W3S2Se4 (space group P3m1), +1% uniaxial strain along [11-20]
functional: sX-LDA
calculated Eg: 0.95 eV

NbCrN (space group P4/nmm, tetragonal), under biaxial strain of -0.8% in the (100) plane
functional: PBEsol+DMFT
long-time d-shell moment in the paramagnet (maximum over sites): 0.120 μ_B
instantaneous d-shell moment (maximum over sites): 1.903 μ_B
QP mass enhancement: 1.215

WTa2Mo2C5 (space group R3m, rhombohedral)
functional: r2SCAN
formation enthalpy: -0.19 eV atom⁻¹

Ni8AgAu (space group P2/m, monoclinic)
functional: SevenNet-0 (machine-learned potential)
compression modulus: 150 GPa

CdPbCl6 (space group R-3)
functional: PBEsol
remark: doubtful: two programs disagree under PBEsol
directionally averaged hole effective mass (harmonic mean): 2.305 m_e

VCrGaC (space group P3m1, trigonal), ordered P3m1 structure with 17% unlike-atom pairs
functional: PBEsol
electronic density of states near the Fermi level (within about 0.4 eV): 0.741 states/eV per atom
relative energy E_rel (reference: P63mc ordering): 0.541 meV/atom

NbSn4S6Se4 (space group P3m1), +2.4% shear strain between [11-20] and [1-100]
functional: LDA
electronic density of states near the Fermi level (within about 0.4 eV): 0.197 states/eV per atom

cadmium aluminate (space group Imma, orthorhombic), lattice fixed to that of CdFe2O4
functional: r2SCAN
GH: 74.53 GPa
Young's modulus (Voigt–Reuss–Hill average): 187.5 GPa
ν (Hill average): 0.258
polycrystalline longitudinal elastic wave velocity vl: 6.963 km/s
transverse elastic wave velocity in the polycrystal: 3.976 km/s

Hf2Zr2S7Se (space group P3m1, trigonal)
functional: r2SCAN+rVV10
atomic volume: 22.9 Å³/atom

Hf2Mn2Zn (space group Immm, orthorhombic)
functional: SevenNet-l3i5 (machine-learned potential)
remark: doubtful: it relaxed to a cell whose proportions differ from the given one's by over 8%
formation enthalpy: -0.14 eV atom⁻¹

Ca2Sc3GaB4O14 (space group R3, rhombohedral)
functional: SevenNet-0 (machine-learned potential)
atomic volume: 15.4 Å³/atom

SnIrSSe3 (space group Pm, monoclinic)
functional: HSE06
remark: doubtful: it includes the strain energy of another functional's geometry
formation enthalpy: -0.38 eV atom⁻¹

C8H8OSe2 (space group P-1), at 0.5 GPa
functional: HSE06+D3
unit-cell parameter a: 6.867 Å
unit-cell edge length b: 7.940 Å
unit-cell parameter c: 8.148 Å
ρ_calc: 2.276 g/cc
nearest-neighbor distance averaged over all atoms: 1.225 Å
minimum first-shell coordination distance d_min of C: 1.086 Å

InMnVCl6 (space group P312, trigonal)
functional: mBEEF
electronic density of states near the Fermi level (within about 0.2 eV): 0.505 states/eV per atom
near-EF spin polarization: 99.91 %
largest on-site spin moment: 4.522 μ_B

MgSn2Br6 (space group C2/m, monoclinic)
functional: LDA
remark: doubtful: it includes the strain energy of another functional's geometry
formation enthalpy: -1.29 eV atom⁻¹

VPtSe3Te (space group Pm, monoclinic)
functional: HSE06+D3(BJ)
largest on-site spin moment: 1.380 μ_B

ScGaO3 (space group R-3c, rhombohedral)
functional: PBEsol+SOC
calculated minimum vertical band gap: 3.815 eV

iron digermanide (space group I4/mcm, tetragonal), uniaxial ε_[001] = +1.5%, ε⊥ = 0
functional: WC
electronic density of states near the Fermi level (within about 0.2 eV): 0.499 states/eV per atom
near-EF spin polarization: -13.14 %
largest on-site spin moment: 1.318 μ_B
lab value: unstrained FeGe2 (I4/mcm): ordered moment = 1 μB (for Fe, 4.2 K, approximate)

C7H8O2Te (space group P-1), +1.5% uniaxial strain along [010], other dimensions held
functional: HSEsol
remark: doubtful: a control may not isolate what it is meant to, or may not be quite as described
calculated Eg: 2.96 eV

CrAs2Se6 (space group R3, rhombohedral), under biaxial strain of +1.6% in the (0001) plane
functional: HSE06
largest on-site spin moment: 3.017 μ_B

krypton (space group P63/mmc, hexagonal), uniaxially strained by -1% along [1-100]
functional: LDA
atomic volume: 37.6 Å³/atom

LaAu3As2 (space group C2/m, monoclinic)
functional: optPBE-vdW
calculated Eg: 0.00 eV

BeCu2SnTe4 (space group I-4, tetragonal)
functional: r2SCAN
unit-cell parameter a: 6.023 Å
unit-cell parameter c: 11.94 Å
ρ_calc: 5.866 g/cc
nearest-neighbor distance averaged over all atoms: 2.539 Å

Mg3HgSe2Te2 (space group Amm2, orthorhombic)
functional: r2SCAN
directionally averaged hole effective mass (harmonic mean): 0.325 m_e
median optical transition energy E_med: 5.386 eV